Calculated properties

Sc2YN3 (No. 71) by LDA (remark: doubtful: it includes the strain energy of another functional's geometry) → formation energy -2.15 eV atom⁻¹